Calculated properties

| Formula | Symmetry | Case | Functional | Theoretical min. direct gap [eV] |
|---|---|---|---|---|
| ordered LaAs2O4Br0.5Cl0.5 | I4/mmm, #139 | in the unit cell of La2Sb4O8BrCl | MS0 | 0.678 |
| ordered Si0.375Ge0.625 | R3m, #160 | - | hybrid DFT (HSE06) | 1.266 |